Simulation summary

CrPt9Zn2 (space group P4/mmm) by r²SCAN → theoretical band gap 0.0 eV
C25H31O2Rh (space group No. 1) by r²SCAN+rVV10 → theoretical band gap 2.3 eV